Crystal  System  Theory  Remark  N$_{contacts}$/A for Al(film)–O(electrode) [per nm²]  Shortest Al(film)–O(electrode) distance [Å]  Interatomic distance averaged over Al(film)···O(electrode) contacts [Å]  N$_{contacts}$/A for Sc(film)–O(electrode) [per nm²]  Shortest Sc(film)–O(electrode) distance [Å]  Interatomic distance averaged over Sc(film)···O(electrode) contacts [Å]
a shorted capacitor of wurtzite Al0.67Sc0.33N (0001) between IrO2-ended SrIrO3(001) electrodes  8 cation planes thick, ordered alloy with zigzag chains of the rarer cation, cubic perovskite SrIrO3 strained to fit the film, single domain, polarity named as it started, at the interface that the polarization points toward  r2SCAN+rVV10  not checked against measurements; the electrode is strained by up to 5.1%; the film didn't stay uniform, so its phase and any polarization are only the starting ones; an electrode reconstructed; an interface reacted  7.2  1.79  1.82  4.8  1.98  2.07